Calculations on SrMg3Sn2 (space group C2/m, no. 12) with r2SCAN yield a Vzz(Sr) of 3.03 ×10²¹ V/m², an EFG asymmetry parameter η at the Sr site of 0.19, a magnitude of the Sr quadrupole coupling constant of 22.3 MHz and a highest-frequency Sr NQR line of 3.71 MHz.
With r2SCAN, we obtain for La2Pt6AlGe (space group C2/m, no. 12) a La 5d electron count per atom (filled states) of 1.8, a mean energy of the filled lanthanum 5d states measured from the Fermi level of -3.17 eV, a La 4f electron count per atom (filled states) of 0.2, a mean energy of the filled lanthanum 4f states measured from the Fermi level of -2.40 eV, a Pt 5d electron count per atom (filled states) of 9.0 and a mean energy of the filled platinum 5d states measured from the Fermi level of -3.52 eV.
Calculations on ZrPdCu (space group I4mm, no. 107) with r2SCAN yield a ρλ along the worst axis of 17.4 ×10⁻¹⁶ Ω m².
With r2SCAN, we obtain for Ca2Pt5Si3 (space group Ibam, no. 72) a bare intraband plasma frequency ħω_p of 2.80 eV, a minimum principal-axis bare plasma energy ħω_p,min of 2.62 eV, a lowest plasmon excitation energy of 15.65 eV, a localized surface plasmon resonance quality factor −ε1/ε2 at 633 nm of 0.28, a solar absorptance of an opaque sample of 41 % and a T_lum (film thickness 10 nm) of 32 %.
With r2SCAN+rVV10, we obtain for Nb7Se12 (space group C2/m, no. 12) a 46 component of the elastic stiffness tensor in Voigt notation of -0.2 GPa.
With r2SCAN+rVV10, we obtain for αII-VO(PO4) an E(VB) − E(VB−1) of 0.00 eV.
Calculations on C14H16Cl2PtS2 (space group P-1, no. 2) with r2SCAN+rVV10 yield a magnitude of the Cl quadrupole coupling constant of 42.9 MHz and a highest-frequency Cl NQR line of 21.6 MHz.
With r2SCAN+rVV10, we obtain for C14H12Cl2Cu2N6 (space group C2/c, no. 15) an electron band mass of 4.20 m_e.
Calculations on LaNi6Zn6 (space group Immm, no. 71) with r2SCAN yield a Zn 3d electron count per atom (filled states) of 10 and a mean energy of the filled zinc 3d states measured from the Fermi level of -7.44 eV.
Calculations on Zr2MoCu (space group Fm-3m, no. 225) with r2SCAN yield an enthalpy of formation of -0.06 eV atom⁻¹.
With r2SCAN, we obtain for Cs3Na2ScF9 (space group P-3m1, no. 164) a density of states at the Fermi energy of 0.35 per eV per atom.
Calculations on TaRhGa (space group P-62m, no. 189) with r2SCAN yield a 11 component of the elastic stiffness tensor in Voigt notation of 367 GPa, a 12 component of the elastic stiffness tensor in Voigt notation of 172 GPa, a 13 component of the elastic stiffness tensor in Voigt notation of 141 GPa, a 33 component of the elastic stiffness tensor in Voigt notation of 338 GPa and a 44 component of the elastic stiffness tensor in Voigt notation of 87.1 GPa.